Calculations on Ag2CaO4 [I41/a] with HSE06 hybrid DFT yield a calculated band gap of 2.48 eV.

With r2SCAN meta-GGA, we obtain for ZnGa₂STe₂Se [P1] a longest distance from S to its first shell of neighbours of 2.384 Å.

Calculations on Zr₃AgZn₂ [P4/mmm] with GGA-PBEsol yield a volume of 18.3 Å³ per atom.

With OFR2, we obtain for Sc₅YO₉ [P31m] a volume of 11.3 Å³ per atom.

With r2SCAN meta-GGA, we obtain for GeSi₅C₅Sn [P3m1] (+1.6% biaxial strain in the (0001) plane, other dimensions held) a mean distance to the nearest neighbour of 1.953 Å, a shortest distance from C to its first shell of neighbours of 1.842 Å and a longest distance from C to its first shell of neighbours of 2.210 Å.

With r2SCAN meta-GGA, we obtain for TiRhCuGa [F4̄3m] (+2.4% biaxial strain in the (111) plane, other dimensions held) a calculated band gap of 0.00 eV.

With RPA@r²SCAN, we obtain for SnGeTe2 [Pm] an energy of mixing from GeTe and SnTe in the P3m1 structure of 9.877 meV/atom.

Calculations on InGaAlN3 [P3m1] with PET-MAD-S 1.6+D3(BJ) (machine-learned potential) yield an elastic constant C44 of 70.34 GPa, a Poisson's ratio (Hill average) of 0.290, a Vickers hardness (empirical estimate) of 13.25 GPa, a longitudinal speed of sound in a polycrystal of 7.204 km/s, a transverse speed of sound in a polycrystal of 3.918 km/s and an elastic Debye temperature of 564.0 K.

Calculations on LiSrP [R3̄m] with SOGGA yield a calculated smallest direct gap of 1.305 eV.

With GGA-PBEsol, we obtain for Mg₂CdZnSe₄ [Amm2] (remark: without LO-TO splitting) a highest zone-center phonon frequency of 297 cm⁻¹.

With r²SCAN+rVV10, we obtain for ZrReSeTe₃ [P3m1] a density of 7.593 g/cm³, a mean distance to the nearest neighbour of 2.730 Å, a lattice constant a of 3.720 Å, a lattice constant c of 13.49 Å and a mean distance from the Re site to its 6 nearest neighbours of 2.705 Å.

Calculations on MgHg₂Se₂Te [Cmc2₁] with PET-OMat-S (machine-learned potential) yield a bulk modulus of 39 GPa.